Computed values

[PBEsol] Nb2Zr2C3As [P63/mmc]: magnetization M = 0.00 μ_B/atom
[r2SCAN] Bi12TlO20 [I23]: magnetization M = 0.00 μ_B/atom
[r2SCAN] SnCu3 [P4/nmm]: magnetization M = 0.00 μ_B/atom
[r2SCAN] Au2Ru2V3 [I4/mmm]: magnetization M = 0.00 μ_B/atom
[PBEsol] LaPd6ThS8 [Pm-3]: magnetization M = 0.00 μ_B/atom
[r2SCAN] RhNi2P [Cmcm]: magnetization M = 0.00 μ_B/atom
[r2SCAN] Y2Pm2O5Se [P-3m1] (remark: 4f moments left out): magnetization M = 0.00 μ_B/atom
[r2SCAN] Al5Ir3Os6FeTa2ZrHf2 [P1]: magnetization M = 0.00 μ_B/atom